Compound & Case & Theory & Remark & Fermi level, counted upwards from the conduction band minimum, at which the ion takes two electrons and parts into a neutral O vacancy and a distant ion (charge +1) [eV] \\
\hline
substitutional chlorine impurity (Cl_O) in low-density (4.75 g cm⁻³) amorphous InGaZnO$_{4}$ & O site with d(O–Ga) = 1.82 Å and d(O–In) = 2.06, 2.11 Å in the defect-free cell & hybrid DFT (HSE06) & a learned potential made the glass; not checked against measurements; one site in one model; a lower form of another sort isn't counted & -0.40 \\